β-Ga2O3 [C2/m], Se on O's site, threefold (two octahedral Ga neighbors) O site, charge +2, Se relaxed off the site by PBEsol → closest Se···O contact distance among O atoms adjacent to Se or to its site before relaxation 1.87 Å, radial force constant for the shortest Se–O contact (counting O atoms neighbouring Se or its unrelaxed site) 13.0 eV/Å², closest Se···Ga contact distance among Ga atoms adjacent to Se or to its site before relaxation 2.36 Å, radial force constant for the shortest Se–Ga contact (counting Ga atoms neighbouring Se or its unrelaxed site) 8.4 eV/Å², d(Se–Ga) for the 2nd closest Ga neighboring Se or its starting site 2.43 Å, k_stretch(Se–Ga) for the 2nd nearest Ga neighbouring Se or its starting site 6.6 eV/Å²